Al(CH3CH(CH2)CH3)(acac) adsorbed on Al/Sc-terminated Al3Sc(111), acac: acetylacetonate
functional: rev-vdW-DF2
Al–C bond length in the adsorbate: 1.97 angstrom
longest C-C bond length in the adsorbate: 1.54 angstrom
length of the longest Al-O bond within the adsorbed species: 1.90 angstrom
length of the longest C-O bond within the adsorbed species: 1.49 angstrom